Simulation summary

Within HSE06, a (100) slab of calcium peroxide (space group Pna2_1, #33) (film thickness 14.0 Å) is found to have an IP of 5.02 eV.
A (100) slab of CsCuNa2S2 (space group I4/mmm, #139) (film thickness 7.4 Å) was studied in HSE06 (remark: doubtful: the cells may differ in a second way, such as a distortion that only some of them made, so their differences needn't come from the stated change), where its IP equals 4.36 eV.